We ran r2SCAN+rVV10 on the band of the rock of CH3 bonded to N (mixed with the rock of CH3 bonded to C; the lower in wavenumber of 2 such; 2 modes per cell) at the reacting site before the step O-Hf(NEtMe)(OH)2* + H2O → O-Hf(OH)3* + HNEtMe (earlier: Hf(NEtMe)4 binds at O-H and loses NEtMe as HNEtMe, then H2O replaces the grafted group's NEtMe with OH, releasing HNEtMe (twice)) on α-cristobalite SiO<sub>2</sub>(101) with a single-silanol density of 4.9 nm⁻² (slab model with a cell area of 1.6 nm²) (remark: not checked against measurements) and found that its IR intensity per cell with the field normal to the surface is 4.6 km/mol.